According to PBEsol, YScIn2N4 [R-3m] (remark: without LO-TO splitting) has an ω_max(Γ) of 578 1/cm.

At the PBE level, an isolated sheet of RuOCl2 (remark: without LO-TO splitting) shows an ω_max(Γ) of 782 1/cm.

According to PBE, Nb2SeS [P-6m2] (remark: without LO-TO splitting) has an ω_max(Γ) of 328 1/cm.

At the PBE level, Si2CGe [P3m1] (remark: without LO-TO splitting) shows an ω_max(Γ) of 696 1/cm.

According to PBE, RuIr [P4/mmm] (remark: without LO-TO splitting) has an ω_max(Γ) of 170 1/cm.

According to MACE-MPA-0 (machine-learned potential), ZrMoN2 [P-3m1] (remark: without LO-TO splitting) has an ω_max(Γ) of 478 1/cm.

At the PET-MAD-S 1.6 (machine-learned potential) level, WCrO6 [P4212] (remark: without LO-TO splitting) shows an ω_max(Γ) of 1078 1/cm.

According to MACE-MPA-0 (machine-learned potential), an isolated sheet of NbWS4 (remark: without LO-TO splitting) has an ω_max(Γ) of 382 1/cm.

At the PBEsol level, CaCl2 [Fm-3m] (remark: without LO-TO splitting) shows an ω_max(Γ) of 194 1/cm.

According to PBE, LiMg6InO8 [P4/mmm] (remark: without LO-TO splitting) has an ω_max(Γ) of 643 1/cm.

According to MACE-MPA-0 (machine-learned potential), BaSrNbTiO6 [Pmmm] (remark: without LO-TO splitting) has an ω_max(Γ) of 585 1/cm.

According to PBEsol, a sheet of NiCl2 (-1.2% biaxial strain in its plane) (remark: without LO-TO splitting) has an ω_max(Γ) of 272 1/cm.

At the PET-OMat-S (machine-learned potential) level, In3Ga3As4Sb2 [P3m1] (remark: without LO-TO splitting) shows an ω_max(Γ) of 234 1/cm.

According to MACE-MPA-0 (machine-learned potential), Na4Tl2CSe [R-3m] (remark: without LO-TO splitting) has an ω_max(Γ) of 193 1/cm.

According to rigid-ion Morse (force field), MgZn2O3 [P3m1] (-2% biaxial strain in the (0001) plane) (remark: without LO-TO splitting) has an ω_max(Γ) of 718 1/cm.

According to MACE-MPA-0 (machine-learned potential), Os4HgPb [P-6m2] (remark: without LO-TO splitting) has an ω_max(Γ) of 183 1/cm.

At the SevenNet-0 (machine-learned potential) level, PtRhNiAl3 [P3m1] (remark: without LO-TO splitting) shows an ω_max(Γ) of 266 1/cm.

At the PBE level, Ag2CaNI [P4/mmm] (remark: without LO-TO splitting) shows an ω_max(Γ) of 376 1/cm.

According to SevenNet-l3i5 (machine-learned potential), Ba2ZrPbO6 [I4/m] (remark: without LO-TO splitting) has an ω_max(Γ) of 705 1/cm.

At the GFN1-xTB (tight binding) level, fluorite-type CoSi2 [Fm-3m] (biaxial ε∥ = +0.8%, (110) plane) (remark: without LO-TO splitting) shows an ω_max(Γ) of 333 1/cm.

At the MACE-MPA-0 (machine-learned potential) level, Ge3Si5 [Cmm2] (+1.6% uniaxial deformation along [010], cell otherwise fixed) (remark: without LO-TO splitting) shows an ω_max(Γ) of 399 1/cm.

At the PBE level, Ru3Ni [P-6m2] (+1% biaxial strain in the (0001) plane) (remark: without LO-TO splitting) shows an ω_max(Γ) of 268 1/cm.

At the PET-MAD-S 1.6 (machine-learned potential) level, TiV [Pmmn] (remark: without LO-TO splitting) shows an ω_max(Γ) of 250 1/cm.

At the PBEsol level, Sc3Zn [Pm-3m] (remark: without LO-TO splitting) shows an ω_max(Γ) of 271 1/cm.